Simulation summary

bare Al(111), surface Al atom (bonded to 9 Al, and to Ti of the adsorbate; 0.1 Å above the adsorbate-free surface's top heavy atom; one of 2 alike) beside intact adsorbed Ti(NMe2)4, coverage 0.91 per nm² by r2SCAN+rVV10 (remark: partly dissociated, with a bond stretched by over 18%) → shortest bond length Al-Al 2.80 Å, longest bond length Al-Al 2.87 Å, bond length Al-Ti (to the adsorbate) 3.11 Å